DFT results

| crystal | theory | offset of the lowest direct gap above the band gap computed with DD-r²SCANH [eV] |
|---|---|---|
| chalcopyrite BeGeAs2 | DD-r2SCANH with spin-orbit coupling | 0.46 |